Simulation summary

Task: estimate the r2SCAN meta-GGA result for MgTiNi2Sb2 [I-42d].
Answer: r.m.s. amplitude of thermal vibration of Sb along the c-axis at T = 298 K 0.066 Å and square root of the mean-square displacement (MSD) of Sb along an axis normal to c at 298 K 0.065 Å

Task: estimate the r2SCAN meta-GGA result for Cr$_2$C$_3$N$_6$ [R$\bar{3}$c].
Answer: r.m.s. amplitude of thermal vibration of Cr along the c-axis at T = 298 K 0.059 Å, square root of the mean-square displacement (MSD) of Cr along an axis normal to c at 298 K 0.072 Å, r.m.s. amplitude of thermal vibration of C along the c-axis at T = 298 K 0.069 Å, square root of the mean-square displacement (MSD) of C along an axis normal to c at 298 K 0.084 Å, r.m.s. amplitude of thermal vibration of N along the c-axis at T = 298 K 0.071 Å and square root of the mean-square displacement (MSD) of N along an axis normal to c at 298 K 0.094 Å

Q: What does r2SCAN meta-GGA give for antiferroelectric NaCN [Pmmn]?
A: The square root of the a-axis mean-square displacement of N at 298 K is 0.176 Å, the rms displacement of N along the b axis at 298 K is 0.184 Å and the r.m.s. amplitude of thermal vibration of N along the c-axis at T = 298 K is 0.129 Å.

Task: estimate the r2SCAN meta-GGA result for LiGaW2O8 [P2/c].
Answer: square root of the a-axis mean-square displacement of Li at 298 K 0.131 Å, rms displacement of Li along the b axis at 298 K 0.143 Å, r.m.s. amplitude of thermal vibration of Li along the c-axis at T = 298 K 0.125 Å, square root of the a-axis mean-square displacement of Ga at 298 K 0.072 Å, rms displacement of Ga along the b axis at 298 K 0.073 Å and r.m.s. amplitude of thermal vibration of Ga along the c-axis at T = 298 K 0.064 Å

Task: estimate the r2SCAN+rVV10 result for ScAgBaSe$_3$ [P2$_1$/m].
Answer: square root of the a-axis mean-square displacement of Ag at 298 K 0.151 Å, rms displacement of Ag along the b axis at 298 K 0.124 Å, r.m.s. amplitude of thermal vibration of Ag along the c-axis at T = 298 K 0.115 Å, square root of the a-axis mean-square displacement of Ba at 298 K 0.110 Å, rms displacement of Ba along the b axis at 298 K 0.089 Å and r.m.s. amplitude of thermal vibration of Ba along the c-axis at T = 298 K 0.110 Å

Task: estimate the r2SCAN+U result for VSc$_2$MnO$_6$ [P1].
Answer: square root of the a-axis mean-square displacement of Mn at 298 K 0.072 Å, rms displacement of Mn along the b axis at 298 K 0.073 Å, r.m.s. amplitude of thermal vibration of Mn along the c-axis at T = 298 K 0.082 Å, square root of the a-axis mean-square displacement of Sc at 298 K 0.066 Å, rms displacement of Sc along the b axis at 298 K 0.067 Å and r.m.s. amplitude of thermal vibration of Sc along the c-axis at T = 298 K 0.069 Å

Task: estimate the r2SCAN+U result for Sc2CrVO6 [R3].
Answer: r.m.s. amplitude of thermal vibration of O along the c-axis at T = 298 K 0.074 Å and square root of the mean-square displacement (MSD) of O along an axis normal to c at 298 K 0.069 Å

Q: What does r2SCAN+U give for NiPdGaF6 [C2/c]?
A: The square root of the a-axis mean-square displacement of Ga at 298 K is 0.093 Å, the rms displacement of Ga along the b axis at 298 K is 0.092 Å, the r.m.s. amplitude of thermal vibration of Ga along the c-axis at T = 298 K is 0.117 Å, the square root of the a-axis mean-square displacement of F at 298 K is 0.119 Å, the rms displacement of F along the b axis at 298 K is 0.122 Å and the r.m.s. amplitude of thermal vibration of F along the c-axis at T = 298 K is 0.137 Å.